First-principles data

r2SCAN predicts that Ce2Rh3Be intermetallic (R-3m, #166) has a real part of the dielectric constant at a wavelength of 633 nm of 7.9 and an imaginary dielectric function ε_2(633 nm) of 33.
r2SCAN gives Pd2Si (R-3m) a real part of the dielectric constant at a wavelength of 633 nm of -2.5 and an imaginary dielectric function ε_2(633 nm) of 14.
r2SCAN predicts that LaMgSn2 intermetallic (P4/mmm, #123) has a real part of the dielectric constant at a wavelength of 633 nm of -8.6 and an imaginary dielectric function ε_2(633 nm) of 14.
r2SCAN gives BaCaSn3 intermetallic (P42/mmc, #131) a real part of the dielectric constant at a wavelength of 633 nm of -1.3 and an imaginary dielectric function ε_2(633 nm) of 16.
r2SCAN predicts that strontium copper silicide (Sr2Cu3Si2) (C2/m, #12) has a real part of the dielectric constant at a wavelength of 633 nm of -1.6 and an imaginary dielectric function ε_2(633 nm) of 14.
r2SCAN gives Zr2Pd4In3 intermetallic (P-3m1, #164) a real part of the dielectric constant at a wavelength of 633 nm of 4.4 and an imaginary dielectric function ε_2(633 nm) of 15.
r2SCAN gives lanthanum bismuth fluoride (LaBi2F11) (Ibam, #72) a real part of the dielectric constant at a wavelength of 633 nm of 1.6 and an imaginary dielectric function ε_2(633 nm) of 0.01.
r2SCAN predicts that Mn5Co3 intermetallic (Cmmm, #65) has a real part of the dielectric constant at a wavelength of 633 nm of 0.62 and an imaginary dielectric function ε_2(633 nm) of 23.
r2SCAN gives SrInGa3 intermetallic (Cmcm, #63) a real part of the dielectric constant at a wavelength of 633 nm of -0.43 and an imaginary dielectric function ε_2(633 nm) of 29.
r2SCAN gives La21Mn8C12Sb7 (Fm-3m, #225) a real part of the dielectric constant at a wavelength of 633 nm of 5.9 and an imaginary dielectric function ε_2(633 nm) of 11.
r2SCAN predicts that Zr4GaC2Bi (P-6m2, #187) has a real part of the dielectric constant at a wavelength of 633 nm of -1.7 and an imaginary dielectric function ε_2(633 nm) of 16.
r2SCAN predicts that La3Pt2Cu4 intermetallic (C2/m, #12) has a real part of the dielectric constant at a wavelength of 633 nm of -0.30 and an imaginary dielectric function ε_2(633 nm) of 9.7.
r2SCAN predicts that Sr3Ca2Ag4 intermetallic (C2/m, #12) has a real part of the dielectric constant at a wavelength of 633 nm of -8.7 and an imaginary dielectric function ε_2(633 nm) of 7.3.
r2SCAN gives Mg2ZnAl intermetallic (Cm, #8) a real part of the dielectric constant at a wavelength of 633 nm of -36 and an imaginary dielectric function ε_2(633 nm) of 19.
r2SCAN gives BaCo2Ga6Al3 intermetallic (P6/mmm, #191) a real part of the dielectric constant at a wavelength of 633 nm of 4.5 and an imaginary dielectric function ε_2(633 nm) of 37.
r2SCAN gives calcium palladium gallium germanide (CaPdGa2Ge) (Imm2, #44) a real part of the dielectric constant at a wavelength of 633 nm of 5.3 and an imaginary dielectric function ε_2(633 nm) of 18.
r2SCAN predicts that Ba2MgIn3Sn4 intermetallic (P-4m2, #115) has a real part of the dielectric constant at a wavelength of 633 nm of 5.3 and an imaginary dielectric function ε_2(633 nm) of 26.
r2SCAN gives BaMg2Zn intermetallic (Cmcm, #63) a real part of the dielectric constant at a wavelength of 633 nm of -9.7 and an imaginary dielectric function ε_2(633 nm) of 19.
r2SCAN predicts that Ir2ZrGa intermetallic (I4/mmm, #139) has a real part of the dielectric constant at a wavelength of 633 nm of 16 and an imaginary dielectric function ε_2(633 nm) of 15.
r2SCAN gives U3Ni3Sn4 intermetallic (I-43d, #220) a real part of the dielectric constant at a wavelength of 633 nm of 2.2 and an imaginary dielectric function ε_2(633 nm) of 18.
r2SCAN gives La8CuGa2 intermetallic (C2/m, #12) a real part of the dielectric constant at a wavelength of 633 nm of -9.3 and an imaginary dielectric function ε_2(633 nm) of 26.
r2SCAN gives Cu7AgAu4 intermetallic (C2/m, #12) a real part of the dielectric constant at a wavelength of 633 nm of -12 and an imaginary dielectric function ε_2(633 nm) of 10.
r2SCAN predicts that titanium aluminide (Pmma, #51) has a real part of the dielectric constant at a wavelength of 633 nm of 4.9 and an imaginary dielectric function ε_2(633 nm) of 21.
r2SCAN gives Sc2Pt5Zn intermetallic (Pbam, #55) a real part of the dielectric constant at a wavelength of 633 nm of 14 and an imaginary dielectric function ε_2(633 nm) of 44.
r2SCAN gives antiperovskite Fe3SnC a real part of the dielectric constant at a wavelength of 633 nm of 6.7 and an imaginary dielectric function ε_2(633 nm) of 16.
r2SCAN gives Y4AsPSe2 (P2/m, #10) a real part of the dielectric constant at a wavelength of 633 nm of 2.4 and an imaginary dielectric function ε_2(633 nm) of 1.3.
r2SCAN gives gadolinium cobalt bromide (Gd2Co2Br) (P-6m2, #187) a real part of the dielectric constant at a wavelength of 633 nm of 8.6 and an imaginary dielectric function ε_2(633 nm) of 13.
r2SCAN predicts that AuBe5-type ZrNi5 has a real part of the dielectric constant at a wavelength of 633 nm of -11 and an imaginary dielectric function ε_2(633 nm) of 25.
r2SCAN gives YCu2GaAl intermetallic (P4/nmm, #129) a real part of the dielectric constant at a wavelength of 633 nm of -8.1 and an imaginary dielectric function ε_2(633 nm) of 7.9.
r2SCAN predicts that Cu2ZnGa intermetallic (Pmmn, #59) has a real part of the dielectric constant at a wavelength of 633 nm of 3.6 and an imaginary dielectric function ε_2(633 nm) of 14.
r2SCAN gives Zr4Rh intermetallic (I4/m, #87) a real part of the dielectric constant at a wavelength of 633 nm of -5.6 and an imaginary dielectric function ε_2(633 nm) of 22.
r2SCAN gives scandium ruthenium indium carbide (Sc2RuInC) (P4/mmm, #123) a real part of the dielectric constant at a wavelength of 633 nm of -0.27 and an imaginary dielectric function ε_2(633 nm) of 18.